Computed values

t-Hf0.75Zr0.25O2:Ga (P42/nmc) with 12.5% Ga on the cation sublattice and 3.12% charge-compensating V_O on the O sublattice (σ = 0, single SQS configuration, Hf21Zr7Ga4O62) was studied in HSE06 (remark: not checked against measurements; the tetragonal cell is distorted, and is tetragonal only on average), where its shortest pseudocubic lattice parameter equals 5.045 Å, its second-longest pseudocubic lattice parameter equals 5.089 Å and its length of the longest pseudocubic cell edge equals 5.136 Å. Within HISS, missing O atom near the interface of amorphous Hf0.5Zr0.5O2 with amorphous SiO2 (1.2 Å into the amorphous Hf0.5Zr0.5O2 from interface 1, total charge 0, reaction: the O vacancy + H2 → 2 H on its cations) (remark: one path at one site in one model; may include a change elsewhere in the stack; not checked against measurements) is found to have an activation energy of the reverse reaction of 2.17 eV. Within optB88-vdW on rev-vdW-DF2 geometries, an ordered monolayer of the carboxylic acid C12H25NO2 (R-COOH → RCOO* + ½ H2, R = 11-aminoundecyl) on bare Co(0001) (remark: this kind of calculation missed its lab check) is found to have a coverage Γ of lowest E per molecule (tested at 3.81, 4.76 and 5.44) of 4.76 molecules/nm². Within r2SCAN, NiSi in Pnma (MnP-type structure, axes b < a < c, in uniaxial strain normal to (001), lateral lattice held) (remark: the structure may change to another form before the highest stress; past the first instability in r2SCAN) is found to have a strain energy at 20.2% tensile strain of 234.5 meV/atom, a strain energy at 21% tensile strain of 246.8 meV/atom, a strain energy at 21.8% tensile strain of 259.1 meV/atom, a strain energy at 22.5% tensile strain of 271.6 meV/atom, a strain energy at 24% tensile strain of 297.3 meV/atom and a strain energy at 27% tensile strain of 353.7 meV/atom. A Ga atom (bonded to 4 O; 2.55 Å from the defect) at interstitial H (charge -1; as H on metal; nearest metals Zn at 1.6 Å, Zn at 1.8 Å, Ga at 2.5 Å, Zn at 3.1 Å and In at 3.2 Å) in amorphous In-Ga-Zn oxide (In:Ga:Zn = 1:3:6) was studied in r2SCAN (remark: not checked against measurements; a learned potential made the glass; usually not the lowest form at this charge; without the cell's charged background, about 0.2 eV higher per unit of positive charge; with the core hole its sign may differ), where its Ga 1s XPS binding energy shift (initial-state approximation) referenced to the mean of all Ga sites in the defect-free film equals 0.46 eV and its ΔE_B(Ga 1s, initial state) with respect to the same site in the defect-free cell equals 0.11 eV. the first intermediate in the aqueous cleavage of the B-O bond of BF2-OSi(OH)3 (a cluster model of borosilicate glass) by water (helped by NH3) (3 further explicit waters, etchant at 1 mol/L, associative path; at this point: adduct) was studied in B3LYP-D4/C-PCM, where its interatomic distance r(B-O) for the bond to the departing group equals 1.438 Å. Within r2SCAN on HSE06 geometries, Mn replacing Al in wurtzite aluminum nitride in P6_3mc, #186 (charge +1, spin 3/2, about Cs symmetry, nucleus: Al with 4 N at 1.87 to 1.94 Å, 3.13 Å from the atom with the most spin) (remark: the isotropic part lacks core polarization) is found to have a ²⁷Al Fermi contact coupling A_iso of 4.77 MHz and an axial part b of the aluminum-27 hyperfine interaction (A∥ = A_iso + 2b) of 0.83 MHz. Within HSE06 ΔSCF on r2SCAN+rVV10 geometries, a surface O atom (bonded to 2 Zr, and to Si of the adsorbate; level with the adsorbate-free surface's top heavy atom) beside reacted SiMe3Cl (split into C3H9Si (on O) and Cl (on Zr)) on fluorinated monoclinic ZrO2(001), with 7.5 bridging F per nm² (coverage 0.93 per nm²) (remark: its lab check passed, but had no case like this; other products may be lower) is found to have a binding energy E_b of the oxygen 1s level with respect to the vacuum level of the surface without adsorbates (calibrated to one measured line) of 536.82 eV and a XPS chemical shift of O 1s from the substrate component of 0.64 eV. Within optB88-vdW//rev-vdW-DF2, the reaction Pt(CH3)2(CO)2* → Pt(CH3)2(CO)* + CO* on Si-terminated PtSi(011) (axes b < a < c) precovered with 17.7 Pt per nm² (1.58 nm² of surface per periodic cell) (remark: the same calculation in rev-vdW-DF2 missed its lab check on clean surfaces' barriers; an adsorbed state may be short-lived; it may split as it lands) is found to have an activation energy from the adsorbed reactant of 0.11 eV. Within rev-vdW-DF2, CF3CO/Rh(100) (remark: this method missed its lab check) is found to have a formation energy with H2O(g), CH4(g), HF(g) and H2(g) as reference species of 3.15 eV. the aqueous cleavage of the Si-O bond of SiF3-OSiH3 (a cluster model of SiO2) by OH⁻ (4 further explicit waters, etchant at 1 mol/L, an alternative to the lowest path found, associative path) was studied in PBE0-D3(BJ)/SMD//B3LYP-D4 (remark: this method missed its lab check; rough, as a constrained structure stands in for a saddle), where its overall free-energy barrier ΔG‡ (25 °C, largest climb from the reactants or any earlier minimum) equals 64.0 kJ/mol. Within r2SCAN + Landauer transport, the H impurity in a Σ5(001) twist boundary of FCC Ir (interstitial segregant, 2.71 atoms/nm² of boundary) (remark: this method missed its lab check on pure metals' clean boundaries; may not be converged) is found to have an excess specific resistance relative to the clean boundary of 0.025 fΩ m², a RA of 0.628 fΩ m², an average reflection probability R of 56.0 % and an area-normalized Landauer conductance of 0.8912 ×10¹⁵ S/m². The reaction O-W(NtBu)2(NMe2)* + NH3 → O-W(NtBu)2(NH2)* + HNMe2 (co-reactant's ligand exchange; following O-H* + W(NtBu)2(NMe2)2 → O-W(NtBu)2(NMe2)* + HNMe2; the grafted W is bonded to one O of the surface) on α-cristobalite SiO2(101) with 4.9 single silanols per nm² (1.63 nm² cell) was studied in HSE06-D3(BJ)//r2SCAN+rVV10 (remark: r2SCAN+rVV10 missed its lab check on barriers; a higher saddle may lie on the way), where its reaction barrier with respect to the adsorbed initial state equals 0.98 eV, its barrier height measured from the separated reactants equals 0.28 eV, its activation energy of the back reaction from an intermediate equals 0.12 eV and its overall kinetic barrier (largest E_later − E_earlier over all pairs of states, counting desorption) equals 1.15 eV. Within optB86b-vdW on r2SCAN geometries, W on Ru's site in RuSi in Pm-3m (remark: not checked against measurements; may not be converged with the cell's size) is found to have a solution energy of W relative to bulk W and bulk Ru of 1.35 eV. A freestanding 1.34 nm (0001) film of rhenium in P6_3/mmc, #194 (6 atomic layers thick, [1-100] transport direction, T = 300 K) was studied in r2SCAN (remark: not checked against measurements), where its Sharvin conductance per width G_Sh/W at a Fermi-level offset of -0.2 eV equals 24.5 G₀/nm, its Sharvin conductance per width G_Sh/W at a Fermi-level offset of -0.1 eV equals 22.1 G₀/nm, its Sharvin conductance per width G_Sh/W at a Fermi-level offset of +0.1 eV equals 18.3 G₀/nm and its Sharvin conductance per width G_Sh/W at a Fermi-level offset of +0.2 eV equals 16.4 G₀/nm. N on O's site in bixbyite In2O3 in Ia-3 (charge -1, no free-carrier scattering, 1e20 defects/cm³) was studied in HSE06 (partly with r2SCAN force constants) + T-matrix and Boltzmann transport (remark: the same calculation in r2SCAN missed its lab check on dopants that give free carriers; the defect's scattering is probably a little low), where its lattice thermal conductivity at 300 K with a boundary scattering length of 20 nm equals 3.74 W m-1 K-1, its lattice thermal conductivity at 300 K with a boundary scattering length of 100 nm equals 6.16 W m-1 K-1 and its lattice thermal conductivity at 300 K with a boundary scattering length of 1000 nm equals 10.2 W m-1 K-1.